Calculated properties

VCo4Ga3 [I4/mmm] by PBEsol → enthalpy of formation -0.35 eV atom⁻¹